Simulation summary

crystal, symmetry, functional, high-frequency dielectric constant used as input to AMSET
PbZrO4, I41/a, perturbation theory (r²SCAN), 6.0
Li2GeTe3, Cmc21, perturbation theory (r²SCAN), 6.7
Sr-åkermanite (Sr2MgSi2O7), -, perturbation theory (r²SCAN), 2.7
Th3PN3, R-3, perturbation theory (r²SCAN), 8.6